Within r²SCAN+D3(BJ), trigonal ordered TiPtS0.5Se3.5 (space group P3m1, trigonal) is found to have a lattice parameter a of 3.624 angstrom and a c of 22.66 angstrom.

Within DFT-PBEsol, a (111)-oriented slab of GaRh3 (around 13 Å in thickness) is found to have a lattice parameter a of 5.359 angstrom, an average distance from each atom to its closest neighbor of 2.640 angstrom and a separation of the outermost nuclei along the surface normal of 11.01 angstrom.